DFT results

Formula & Space group & Case & Method & Remark & W–B stretching force constant for the 4 nearest B neighbors [eV/Å²] & W–As stretching force constant for the 6 nearest As neighbors [eV/Å²] \\
\hline
cubic BAs & F-43m & interstitial W, neutral & PBEsol & from a small supercell, whose images affect the defect strongly; the force constants are rough & 8.0 & 9.2 \\